r²SCAN+rVV10 run on Hg3Cd4O6(OH)Cl in C2/m finished: mass per unit volume = 8.20 g/cm^3, energy above the convex hull of competing phases = 26 meV atom⁻¹, E_coh = 2.92 eV atom⁻¹